DFT results

GGA-PBE predicts that tetragonal lead zirconium telluride (Pb3Zr2Te7) (I4/mmm) has an electronic density of states near the Fermi level (within about 0.4 eV) of 0.417 states/eV per atom. DFT-LDA predicts that tetragonal RuSn2 intermetallic (I4/mcm) has a calculated band-gap energy of 0.00 eV. GGA-PBEsol predicts that orthorhombic lead zirconium titanium oxide (Pb3ZrTi2O9) (Pmm2) ((100) biaxial strain, ε = -2%) has a cell volume per atom of 13.0 Å^3/atom. GGA-PBEsol predicts that trigonal CMo2N2Ti (P-3m1) has a cell volume per atom of 9.8 Å^3/atom.